crystal & system & method & remark & core-level Ti 2p3/2 binding-energy shift (relative to the substrate's own line) [eV] \\
\hline
TiO₂(001) (anatase, hydroxylated, terminal OH at 4.7 nm⁻²) & surface Ti atom (bonded to 4 O, and to O of the adsorbate; 1.5 Å below the adsorbate-free surface's top heavy atom) beside the adsorbed product of the step OH* + AcOH → OAc* + H2O, at a coverage of 0.78/nm² & HSE06 ΔSCF on r2SCAN+rVV10 geometries & the real surface's full reconstruction is left out; the product may have lower forms; less sure for a transition metal in a compound & -0.23 \\